Computed values

wurtzite GaN with Y on 33.3% of the cation sites, stress-free, one quasi-random Ga32Y16N48 cell, single domain by LDA (remark: not checked against measurements) -> stress-form piezoelectric constant (e33) 1.99 C m⁻², stress-form piezoelectric constant (e31) -0.73 C m⁻², stress-form piezoelectric constant (e15) -0.39 C m⁻², clamped-film piezoelectric coefficient e31,f -1.86 C m⁻²
a free-standing (010) film of 6 cation layers cut from monoclinic (P21/c) HfO2, with 3 H2O taken up on each face per 26 Å² cell by r2SCAN+rVV10 (remark: not checked against measurements; some molecules are loosely bound and turn easily; sensitive to the arrangement of H; the k-mesh can miss a band edge) -> two-surface average ionization energy (IE) 5.79 eV, mean electron affinity of the two faces 1.07 eV, theoretical bandgap (counting any surface states) 4.72 eV
interstitial N2 in an amorphous In–Ga–Zn oxide with atomic ratio In:Ga:Zn = 1:2:1, cavity-adjacent site, molecular η¹-N2 when q = 0, terminal N not metal-coordinated, bound N at r(Zn–N) = 2.46 Å, EC − EF = 0, relative to N2(g) by HSE06 (remark: a learned potential made the glass; not checked against measurements; without dispersion; one site in one model) -> E^f (q = 0) 0.86 eV
amorphous MoO3 surface bearing 4.1 OH groups per square nanometer, a model of the native oxide on Mo metal, reaction MoO2Cl2 → MoO2Cl* + Cl*, 1.46 nm² of surface per supercell by r2SCAN+rVV10 (remark: this method missed its lab check on barriers; a lower path may exist; from a constrained structure, not a true saddle; one patch of a glass that a learned potential made) -> barrier height measured from the adsorbed state 0.42 eV, transition-state level, with the zero of energy at the separated reactants -0.51 eV
gas-phase reaction AuMe(NMe3) → AuMe + NMe3 by a collision-limit estimate on ωB97M(2)//PBE0-D3(BJ) (remark: not checked against measurements) -> maximum possible log10 k∞ at 200 °C, k∞ in s⁻¹ 1.7, maximum possible log10 k∞ at 300 °C, k∞ in s⁻¹ 4.5, maximum possible log10 k∞ at 400 °C, k∞ in s⁻¹ 6.4
tetragonal GeO2, V_O-V_O pair, most stable geometry for each charge state by HSE06 (remark: not checked against measurements) -> lowest eigenvalue of the elastic dipole tensor in charge state +2, with the Fermi level at the VBM (positive for lattice expansion) -8.7 eV, middle eigenvalue of the elastic dipole tensor, charge state +2, EF at the valence band maximum (positive for lattice expansion) 1.9 eV, largest principal value of the elastic dipole tensor in charge state +2 with the Fermi level at the VBM (positive for lattice expansion) 14.9 eV
Σ41 (443)[1-10] symmetric tilt grain boundary in bcc W by r2SCAN -> site-to-nucleus distance of the largest interstitial site 2.20 Å
amorphous In-Ga-Zn-O (In:Ga:Zn = 1:1:4), O atom (bonded to 1 In, 1 Ga and 1 Zn; 2.80 Å from the defect) at an O vacancy holding one H (charge -1; as H on metal; the missing O was bonded to 1 In and 3 Zn; nearest metals Ga at 1.5 Å, In at 1.8 Å, Zn at 2.5 Å, Zn at 2.6 Å and Zn at 3.3 Å) by LAK on r2SCAN geometries (remark: such values missed their lab check; a learned potential made the glass; metals trap two of the electrons, and in HSE06 such forms are almost never as stable as charge +1) -> oxygen-17 quadrupolar coupling C_Q 4.73 MHz